r²SCAN-D4//ωB97X-D3(BJ) gives gaseous CNMe (name: methyl isocyanide) (remark: this method's mean absolute error is over its lab check's limit) a vertical ionization energy of 11.10 eV.

r²SCAN with semicore states gives an O atom (bonded to 2 In and 2 Zn at 1.98 to 2.27 Å) in a-InGaZnO (In:Ga:Zn = 4:2:3) (defect-free, quenched sample 6) (remark: such values missed their lab check; a learned potential made the glass) a quadrupole coupling C_Q of ¹⁷O of -2.50 MHz.

PBE0-D3(BJ)//ωB97X-D3(BJ) gives the gas-phase dissociation ZnH(SH) → Zn(SH) + H (remark: not checked against measurements) a bond dissociation energy at 0 K of 3.19 eV.

GGA-PBEsol gives Th at the coherent Ir(111)/Ru(0001) interface (one solute atom per 0.77 nm², matched at 1:1 surface cells, rotated by 0°, Ru strained by 0.5% and 0.5%) (remark: the same calculation in r2SCAN missed its lab check; an idealized interface, with no sites tried inside the Ru; the conductor would break within itself first) a Rice-Wang change in the work of separation per solute atom (negative if embrittling) (solute on the Ir fracture surface) of -4.20 eV.

ωB97M-V//ωB97X-D3(BJ) gives the gas-phase dissociative electron attachment e⁻ + Ge(OH)(acac) → Ge(OH) + acac⁻ (acac: acetylacetonato) (remark: not checked against measurements) a thermochemical threshold energy at 0 K of 1.34 eV.

rev-vdW-DF2 gives an ordered monolayer of the phosphonic acid C10H6F17O3P (R-PO(OH)2 → RPO3H* + H*, R = 1H,1H,2H,2H-perfluorodecyl, H* on a surface anion) on bare m-HfO₂(-111) surface (2.29 molecules per nm², 1 per cell) (remark: this kind of calculation missed its lab check; such changes were mostly too negative; protons moved, so the layer isn't quite the equation's product) a change in work function on coating (the step in the vacuum level, with no band bending) of -0.02 eV.

optB88-vdW//rev-vdW-DF2 gives CpH adsorbed on Al-terminated Al3Ti(110) (remark: the same calculation in rev-vdW-DF2 missed its lab check on binding energies) a harmonic free energy of adsorption at 10 Pa (200 °C) of 0.43 eV, a harmonic free energy of adsorption at 10 Pa (300 °C) of 0.69 eV and a harmonic free energy of adsorption at 10 Pa (400 °C) of 0.95 eV.

HSE06-D3(BJ)//r²SCAN+rVV10 predicts that the ligand transfer O* + NbF5 → O-NbF4* + F*, which hands F to a top Si atom (originally bonded to 4 O) on amorphous SiO₂ containing 1.4 free OH per nm² (1.45 nm² cell) (remark: not checked against measurements; a lower path may exist; one patch of a glass that a learned potential made; the site is in a strained three-membered ring; the surface is metastable, as it has a lower form) has an activation barrier (from the adsorbed state) of 1.15 eV, a transition-state energy (relative to the separated reactants) of 0.12 eV, a reverse barrier of 1.63 eV and an overall barrier (largest rise from any state to a later one) of 1.15 eV.